DFT results

At the r2SCAN meta-GGA level, cubic double perovskite Ba₂GdRuO₆ shows a bulk modulus of 144 GPa.
According to r2SCAN meta-GGA, tetragonal Sm₂Pd₂In (#127) has a modulus of elasticity in shear of 32 GPa and an E of 86 GPa.
According to a model fitted to full electron-phonon transport (PBEsol, on bands fitted to HSE06's), rhombohedral CdGaAsS (#160) has a highest direction-averaged electron power factor (PF), modelled by a fit to full matrix elements of 12 μW/(cm K²).
At the r2SCAN meta-GGA level, the (211) facet of tetragonal ordered Sn₀.₅Ge₀.₂₅Si₀.₂₅ (#122) shows a surface energy σ of 0.95 J/m².
At the r2SCAN meta-GGA level, tetragonal DyMn₂Si₂ (#139) (remark: 4f moments left out) shows a net magnetic moment μ of 0.00 μ_B/atom. Measurements on it find a saturation moment per atom of 1.31 μB (ThCr2Si2 type, powder, 4.2 K, at 20 kOe, Faraday method).
At the DFT (PBEsol) level, hexagonal Ca₃N (#193) shows a modulus of elasticity in shear of 14 GPa and an E of 35 GPa.
At the r2SCAN+rVV10 level, tetragonal SrY₂O₂ (#139) (remark: the magnetic order is undecided) shows a maximum on-site magnetic moment of 0.12 μ_B, a saturation magnetisation μ_0M_s of 0.02 T and a magnitude of the spin polarization at the Fermi level of 10 %.
At the AMSET without the carriers' screening of phonons (r2SCAN's bands fitted to HSE06's, with spin-orbit coupling) level, monoclinic CdP₄ (#14) shows a μp at 600 K from AMSET of 40 cm² V⁻¹ s⁻¹, a p-type PF_max (AMSET, 600 K) of 21.1 μW/(cm K²), a S (AMSET, p = 10¹⁹ cm⁻³, T = 600 K) of 281 μV/K, a p-type zT_max at 600 K for an assumed κ_lat of 0.43, an AMSET-calculated p-type mobility at 600 K along the axis with the second-highest mobility of 29 cm² V⁻¹ s⁻¹ and an intrinsic hole–polar-phonon scattering rate at 600 K of 136.5 per ps.